DFT results

Within WC, V_Pt^{0} (site 2 of 3) in ordered SrPt2Ga0.5Al1.5 [P-4m2] (supercell size: 30 atoms) is found to have an electronic density of states near the Fermi level (within about 0.4 eV) of 0.469 states/eV per atom.
Within HISS, Y6AuAg5 [P2/m] is found to have an electronic density of states near the Fermi level (within about 0.4 eV) of 0.521 states/eV per atom.
As_Si (site 4 of 4) in niobium tungsten silicide NbW3Si8 [P4/mmm] (1 in every 32 substituted) was studied in PBEsol, where its electronic density of states near the Fermi level (within about 0.4 eV) equals 0.202 states/eV per atom.
Nb_W in zinc tungsten fluoride ZnWF6 [R-3] (1 in every 4 substituted) was studied in AM05, where its electronic density of states near the Fermi level (within about 0.4 eV) equals 0.999 states/eV per atom.
Within HSE06, LaLuRh5B4 [Fmm2] is found to have an electronic density of states near the Fermi level (within about 0.4 eV) of 0.243 states/eV per atom.
Within PBEsol, Au_Co (next to 4 Co, 4 Pd and 4 Pt) in Co5Pt3Pd2 intermetallic [P4/mmm] (Au doping level: 20%) is found to have an electronic density of states near the Fermi level (within about 0.4 eV) of 1.091 states/eV per atom, a near-E_F spin polarization of -60.04 %, a total spin moment m_s of the cell of 9.299 μ_B and a largest atomic spin magnetic moment of 1.979 μ_B.
Within r2SCAN, N_O (next to 2 Nb) in sodium barium niobium oxide NaBa3Nb2O9 [P-3m1] (1 in every 18 substituted) is found to have an electronic density of states near the Fermi level (within about 0.4 eV) of 0.439 states/eV per atom.
Within HISS, iron-site vanadium (8-fold site) in iron silicide Fe5Si3 [P63/mcm] (1 in every 20 substituted) is found to have an electronic density of states near the Fermi level (within about 0.4 eV) of 0.181 states/eV per atom, a near-E_F spin polarization of -0.79 %, a total spin moment m_s of the cell of 40.72 μ_B and a largest atomic spin magnetic moment of 2.678 μ_B.
hexagonal BaFeO3 was studied in optB88-vdW, where its electronic density of states near the Fermi level (within about 0.4 eV) equals 0.276 states/eV per atom, its near-E_F spin polarization equals -56.88 % and its largest atomic spin magnetic moment equals 3.531 μ_B.
Within r2SCAN+SOC, C_i^{0} in hafnium titanium germanide Hf2TiGe2 [P4/mbm] (supercell size: 30 atoms) is found to have an electronic density of states near the Fermi level (within about 0.4 eV) of 0.583 states/eV per atom.
Se_S in barium sulfide Ba2S [P4/nmm] (1 in every 8 substituted) was studied in r2SCAN+SOC, where its electronic density of states near the Fermi level (within about 0.4 eV) equals 0.764 states/eV per atom.
P_S (next to 3 Cu and 1 Ge) in Cu2GeS3 [Imm2] (1 in every 15 substituted) was studied in LDA, where its electronic density of states near the Fermi level (within about 0.4 eV) equals 0.212 states/eV per atom.
Ta_U (18-fold site) in uranium cobalt boride UCo4B [P6/mmm] (1 in every 6 substituted) was studied in r2SCAN (remark: doubtful), where its electronic density of states near the Fermi level (within about 0.4 eV) equals 0.938 states/eV per atom, its near-E_F spin polarization equals -54.05 %, its total spin moment m_s of the cell equals 10.01 μ_B and its largest atomic spin magnetic moment equals 2.140 μ_B.
Hf_Sc (next to 12 Co, 1 Sc and 3 Zr) in Sc3ZrCo8 intermetallic [R3m] (1 in every 9 substituted) was studied in PBEsol, where its electronic density of states near the Fermi level (within about 0.4 eV) equals 1.275 states/eV per atom.
Within vdW-DF3-opt2, Ir7Cu intermetallic [Fm-3m] is found to have an electronic density of states near the Fermi level (within about 0.4 eV) of 1.201 states/eV per atom.
the ruthenium aluminum phosphide Ru6Al5P [Immm] was studied in HSE06, where its electronic density of states near the Fermi level (within about 0.4 eV) equals 0.414 states/eV per atom.